DFT results

| formula | case | theory | remark | mean energy of the Sb s level in the conduction band (above the valence band edge) [eV] | bottom of the Sb s level in the conduction band (above the valence band edge) [eV] | top of the Sb s level in the conduction band (above the valence band edge) [eV] | filling of the Sb s level in the conduction band [%] | share on Sb of the Sb s level in the conduction band [%] |
|---|---|---|---|---|---|---|---|---|
| 3C-SiC (F-43m) with Sb on 6.25% of the Si sites (3.0×10²¹ cm⁻³) | periodic array of neutral dopants, at the undoped r2SCAN lattice, no spin-orbit coupling | HSE06 on r2SCAN geometries | not checked against measurements | 5.59 | 5.46 | 5.63 | 0.0 | 32 |